Simulation summary

formula; symmetry; case; theory; remark; result
Y4ZnS3; R-3m; -; DFT (r2SCAN); -; ΔHf -1.78 eV atom⁻¹
RbNaMg3O4; Cm; -; ensemble Monte Carlo (on r²SCAN's valleys corrected by HSE06); still rising where the simulation ends; electron peak velocity v_peak at 600 K 1.545 10⁷ cm/s
MgHgSn2P4; I-4; (001) face; r²SCAN+rVV10; -; γ_surf 0.85 J m-2
Ti2CSe; P63/mmc; -; DFT (r2SCAN); -; bulk elastic modulus 172 GPa